Simulation summary

With PBEsol, we obtain for carbon at the nitrogen position (C_N) (site 2 of 3) in YSc₄N₅ (R3̄m) (sublattice concentration 1/15) (remark: doubtful) an energy of substitution of 4.1 eV. With r2SCAN, we obtain for phosphorus at the sulfur position (P_S) (site 1 of 3) in TaMoS₃Se (P3m1) (sublattice concentration 1/12) (remark: doubtful: it includes the strain energy of another functional's geometry) an energy of substitution of 2.1 eV. With PBE, we obtain for tellurium at the selenium position (Te_Se) (site 3 of 4) in NbMo₃Se₈ (Pmm2) (sublattice concentration 1/16) (remark: doubtful: it includes the strain energy of another functional's geometry) an energy of substitution of 0.6 eV. With PBE, we obtain for hafnium at the titanium position (Hf_Ti) (site 2 of 3) in Ti₄Mo₄C₅ (Cm) (sublattice concentration 1/8) an energy of substitution of 0.1 eV. Calculations on tellurium at the bismuth position (Te_Bi) (next to 2 Li and 9 Na) in ordered Na₁.₅Li₁.₅Bi (P6̄m2) (sublattice concentration 1/6) with PET-OMat-S+D3(BJ) (machine-learned potential) yield an energy of substitution of -1.3 eV. Calculations on titanium at the indium position (Ti_In) in ordered In₀.₅GaAl₀.₅O₃ (R3) (sublattice concentration 1/4) with PBE (remark: doubtful: it includes the strain energy of another functional's geometry) yield an energy of substitution of -2.6 eV. Calculations on tin at the arsenic position (Sn_As) in SrAuAs (Cmcm) (at a (101̄0) biaxial strain of +3% (ordered structure's axes), site fraction 1/8) with PBEsol+D3(BJ) (remark: doubtful: it includes the strain energy of another functional's geometry) yield an energy of substitution of 0.4 eV. Calculations on lead at the aluminum position (Pb_Al) in ordered Ga₀.₇₅Al₀.₂₅P₀.₇₅As₀.₂₅ (Amm2) (sublattice concentration 1/4) with PBE (remark: doubtful) yield an energy of substitution of 2.5 eV.